Simulation summary

| Crystal | Symmetry | Functional | Remark | E_f [eV per atom] | experiment |
|---|---|---|---|---|---|
| MoSbBi | C2/m | MACE-MPA-0 (machine-learned potential) | doubtful: it includes the strain energy of another functional's geometry | 0.08 | - |
| BaPdP2 | Cmcm | PET-MAD-S 1.6 (machine-learned potential) | - | -0.89 | - |
| Al4 Cu2 Ni1 | Cmmm | RPA@r2SCAN | - | -0.32 | - |
| PtB | I41/amd | PBEsol | - | 0.10 | - |
| Sc2AlSb | Cmcm | PBEsol | - | -0.64 | - |
| Mo6Al7 | R-3m | r2SCAN+rVV10 | - | -0.14 | - |
| C2 Nb1 Si1 Ti3 | Cmcm | vdW-DF3-opt2 | - | -0.83 | - |
| RuW3Ni2Co2Al8 | Fmmm | r2SCAN | - | -0.29 | - |
| In5 Mg1 Zr4 | P4/mmm | r2SCAN | - | -0.37 | - |
| MgSc2SnO6 | P-6m2 | r2SCAN | - | -2.92 | - |
| Nb4 Ru6 Ta3 | R3̄m | r2SCAN | - | -0.25 | - |
| Fe4 Ge4 Hf2 Ta1 | Immm | r2SCAN | doubtful | -0.26 | - |
| Ge1 Li1 Zn1 | P6₃/mmc | r2SCAN+SOC | - | -0.20 | - |
| Nb6Mo5Ni | Immm | HSE06 | - | -0.11 | - |
| CrPt3Se8 | C2/m | r2SCAN+rVV10 | - | -0.49 | - |
| In6 O1 | R3̄m | MACE-MPA-0 (machine-learned potential) | - | -0.21 | - |
| Co1 Nb1 Pd2 Si4 | Pm | OFR2 | doubtful: it includes the strain energy of another functional's geometry | -0.41 | - |
| LaFeSi3 | I4mm | HSE06 | doubtful: it includes the strain energy of another functional's geometry | -0.32 | - |
| Ni6PtPd | Fm-3m | PET-OMat-S (machine-learned potential) | - | -0.03 | - |
| Br6 Tl1 V1 | F4̄3m | PET-OMat-S (machine-learned potential) | - | -0.85 | - |
| CoRu7 | Fm-3m | r2SCAN+rVV10 | - | 0.19 | - |
| TiZr3Co4 | Pmmm | BEEF-vdW | doubtful: it includes the strain energy of another functional's geometry | -0.27 | - |
| NaLiZnSe2 | P3m1 | LDA | doubtful: it includes the strain energy of another functional's geometry | -0.98 | - |
| Ag2 Cu1 Sn4 | C2/m | PET-OMat-S (machine-learned potential) | - | 0.01 | - |
| O2 Si1 | C2/m | r2SCAN | - | -3.00 | O2 Si1 (amorphous): formation enthalpy -903.49 kJ/mol (298.15 K) |
| Ni7 V1 | Fm3̄m | LDA | doubtful | -0.10 | - |
| Mg1 Se2 Te1 Zn2 | P3m1 | HSE06 | - | -0.91 | - |
| Cl3 Pb1 Rb1 | I4/mcm | HSE06 | - | -1.59 | - |
| Co5 Ir2 Ru3 | P3m1 | PBEsol | - | 0.09 | - |
| Cr1 Rh4 | I4/m | PBEsol | - | -0.06 | - |
| Pd1 Pt1 S6 Si2 | Cm | r2SCAN-L | doubtful: it includes the strain energy of another functional's geometry | -0.61 | - |
| S1 Te2 Zn3 | P3m1 | LDA | - | -0.35 | - |